Computed values

the ZnSnP2(100)/ZnSnAs2(100) heterojunction, fit 2 was studied in HSE (remark: not checked against measurements), where its valence band lineup (ZnSnP2 measured from ZnSnAs2) equals -0.39 eV and its conduction band lineup (ZnSnP2 measured from ZnSnAs2) equals 0.67 eV.
the ML GeS/Pt3Sn(111) interface was studied in r²SCAN+rVV10 (remark: the sheet didn't stay whole), where its unrelaxed work of separation W_sep equals 1.864 J m⁻², its equilibrium interlayer distance deq equals 2.397 angstrom, its contact work function equals 5.250 eV and its vacuum level shift on adding the 2D layer equals -0.864 eV.
Fm-3m CeO2(110) on Pnma Sb2S3(100) was studied in r²SCAN+rVV10 with HSE06 band edges, where its valence band lineup (CeO2 measured from Sb2S3) equals -1.84 eV and its conduction band lineup (CeO2 measured from Sb2S3) equals -0.15 eV.
In2AsP(110) with a Sb overlayer was studied in r²SCAN with HSE06 band edges (remark: this method failed a lab check: a barrier's change between two contacts on one III–V crystal; this method failed a lab check: a barrier's change between two nitrides or other such compounds on Si or Ge), where its electron injection barrier equals 0.07 eV and its hole injection barrier equals 0.68 eV.